Calculated properties

crystal & symmetry & method & result \\
\hline
PtLa$_{4}$O$_{7}$ & C2/m & r2SCAN shifted to the HSE06 gap & n (λ = 589 nm, E at 60° to c) 2.12; index of refraction along b at a wavelength of 589 nm 2.24; refractive index at 589 nm for light polarized at 17° to a 2.26 \\
SnTaP$_{3}$O$_{12}$ & R3c & r²SCAN & principal component of the electric field gradient at the phosphorus site -2.05 ×10²¹ V/m²; EFG asymmetry parameter η at the P site 0.22 \\